Simulation summary

ωB97M-V/SMD//B3LYP-D4 with 12 explicit outer waters run on solution equilibrium [Ti(H3SiO4)(OH)5]^2- + H4SiO4 <=> [TiO(H3SiO4)2(OH)2]^2- + 2 H2O with water as the solvent, ligand, in any protonation state: silicate (remark: not checked against measurements, and ωB97M-V/SMD's mean absolute error on binding constants is 2.5 log units) finished: decimal logarithm of the equilibrium constant K at 25 °C = 1.1, standard Gibbs free energy change for the reaction at 25 °C = -6.5 kJ mol⁻¹
HSE06-D3(BJ)//r²SCAN+rVV10 with a ωB97M-V cluster correction run on OH-terminated SiO2(101) (α-cristobalite, single silanols, 4.9 OH nm⁻²), etch step (*O)3SiF + HCl(g) + NH3(g) → (*O)2SiClF + *OH + NH3(g) (HCl breaking the Si-O back bond, with NH3 as the proton's relay), 1.63 nm² cell (remark: r2SCAN+rVV10 missed its lab check on barriers; a higher saddle may lie on the way; the saddle covers only a later part of the step) finished: transition-state energy relative to the separated reactants = 0.24 eV
G0W0@ωB97X-D3(BJ)//ωB97X-D3(BJ) run on gaseous HfF4(PMe3), name: tetrafluoro(trimethylphosphine)hafnium (remark: not checked against measurements) finished: vertical ionization energy from occupied level 7 (counted from the HOMO, degenerate levels as one) = 14.9 eV, vertical ionization energy from occupied level 8 (counted from the HOMO, degenerate levels as one) = 15.1 eV, vertical ionization energy from occupied level 9 (counted from the HOMO, degenerate levels as one) = 15.4 eV, vertical ionization energy from occupied level 10 (counted from the HOMO, degenerate levels as one) = 15.8 eV, vertical ionization energy from occupied level 11 (counted from the HOMO, degenerate levels as one) = 16.2 eV, vertical ionization energy from occupied level 12 (counted from the HOMO, degenerate levels as one) = 18.7 eV
LC-ωPBE-D3(BJ)/SMD//B3LYP-D4 run on oxidative reaction between the ClO⁻ ion and the Si–H bond of Si(SiH3)2F–H (a molecular model of silicon) in aqueous medium, 3 further explicit waters, etchant at 1 mol/L, multistep oxidation (remark: this method missed its lab check; only the oxidant's O transfer was searched, and its Cl transfer may be much faster) finished: ΔG‡(25 °C, largest rise from reactants or any earlier minimum) = 77.2 kJ mol⁻¹, common logarithm of the transition-state theory (TST) rate per bond per second in 1 molar etchant at 25 °C = -0.7
HSE run on aluminum nitride (AlN), potassium dopant on an aluminum site, charge -1, spin 1/2, about Cs symmetry, nucleus: N with 3 Al at 1.88 to 1.91 Å and 1 K at 2.29 Å, with the most spin finished: principal component of A(¹⁴N) with the smallest absolute value = -13.5 MHz, intermediate-magnitude principal value of the ¹⁴N hyperfine tensor = -13.5 MHz, largest-magnitude principal component of the nitrogen-14 hyperfine interaction = 100 MHz, core contribution to A_iso(¹⁴N) = -37.8 MHz
r²SCAN ΔSCF on r²SCAN+rVV10 geometries run on bare (0001)-oriented β-Si3N4 surface, surface Si atom (bonded to 3 N, and to F of the adsorbate; 0.4 Å below the adsorbate-free surface's top heavy atom; one of 2 alike) beside intact adsorbed SiF4, coverage 0.67 per nm² (remark: its lab check passed, but had no case like this; the surface is metastable, as it has a lower form; partly dissociated, with a bond stretched by over 18%; at best metastable, as a reacted form is lower) finished: Si 2p3/2 core-level binding energy (CLBE, from the surface's pre-adsorption vacuum level, aligned to one measured peak) = 107.73 eV, E_B(Si 2p3/2) − E_B(substrate Si 2p3/2) = 0.92 eV, initial-state term of ΔE_B(Si 2p3/2) relative to the substrate line = 0.74 eV, final-state contribution to the Si 2p3/2 core-level shift relative to the substrate peak = 0.18 eV
RPBE//rev-vdW-DF2 run on CH3CH(CH3)OH* on Cl-precovered Ir(111), 7.8 Cl nm⁻², 1.03 nm² cell (remark: the same calculation in rev-vdW-DF2 missed its lab check on clean surfaces; the layer rearranges into a higher form than its reference, and a lower one may exist; the search may have missed a lower arrangement of the layer) finished: binding energy to the surface (negative if bound) = 0.80 eV, change in adsorption energy relative to the clean surface (positive = weaker binding) = 0.77 eV
RPBE ΔSCF on r²SCAN+rVV10 geometries run on adsorbate-free (111) surface of CoSi2 with Si/Co/Si as its top three atomic layers, B atom (bonded to 3 H, and to Si and Co of the surface) of intact adsorbed BH3, coverage 0.91 per nm² (remark: not checked against measurements) finished: B 1s BE shift from B with 3 bonded H neighbors in BH3 vapor (WF of the adsorbate-free surface added) = -5.56 eV
DD-r²SCAN run on ordered Hf0.5Zr0.5O2 in Pc, no. 7, titanium dopant on a hafnium site, net spin 0 μB at charge 0 and 1 μB at charge -1 finished: transition level ε(-/0) measured from the VBM = 3.98 eV, transition level ε(-/0) measured down from the CBM = 2.35 eV
r²SCAN run on θ-alumina, complex formed by a gallium dopant on an aluminum site and a hafnium dopant on an aluminum site, in its lowest form at each charge (remark: not checked against measurements) finished: charge-state -1 relaxation volume, Fermi level pinned to the valence band edge = 13.6 Å³, relaxation volume for q = -1, E_F at the CBM = 6.4 Å³, linear strain dependence of the formation energy under in-plane biaxial tension on (001), defect charge -1, Fermi level pinned at the valence band edge = -207 meV/%, strain derivative of the defect formation energy under uniaxial tension along [100], charge state -1, Fermi level at the VBM = -26 meV/%
PBEsol on HSE06 geometries run on 4H-silicon carbide in P63mc, no. 186, complex formed by a magnesium dopant on a silicon site and a scandium dopant on a silicon site, 4H polytype, charge -1, spin 1, on the hexagonal site of Si and the quasi-cubic site of Si, about C1 symmetry, nucleus: Si with 4 C at 1.85 to 1.89 Å, 3.44 Å from the atom with the most spin (remark: the ground state is unsure; the isotropic part lacks core polarization) finished: ²⁹Si isotropic hyperfine coupling constant = 8.96 MHz, anisotropic part b of the silicon-29 hyperfine interaction (where A∥ = a + 2b) = -0.67 MHz
r²SCAN-D4//ωB97X-D3(BJ) run on the gas-phase dissociation SbMe2(OiPr) → SbMe2 + OiPr (remark: not checked against measurements) finished: bond dissociation energy at 0 K = 2.85 eV